Simulation summary

substitutional Ga on an Si site near the amorphous SiO$_{2}$/amorphous InGaZnO$_{4}$ interface, within a-SiO$_{2}$, 1.8 Å beyond interface 2, first shell of 4 O; HISS (remark: one site in one model; a metastable level in HSE06; not converged with the cell's size; the same calculation in HSE06 missed its lab check); defect level (0/-1) above E$_{V}$ of a-InGaZnO$_{4}$ 1.28 eV